DFT results

L12 Rh₃Ta in No. 221
functional: vdW-DF3-opt2
mean density of states in a window of roughly ±0.4 eV centred on EF: 0.632 states/eV per atom

α-AuTi
functional: MS0
mean density of states in a window of roughly ±0.4 eV centred on EF: 0.535 states/eV per atom

monoclinic Mo₂W₃TaN₆ in No. 8, neutral tantalum on the tungsten site (site 3 of 3), 36 atoms per supercell
functional: PBEsol
mean density of states in a window of roughly ±0.4 eV centred on EF: 0.463 states/eV per atom

hexagonal Al₃CuNb₂ in No. 194, palladium substituting for copper, dopant: Pd, 25%
functional: LDA (VWN)
mean density of states in a window of roughly ±0.4 eV centred on EF: 0.394 states/eV per atom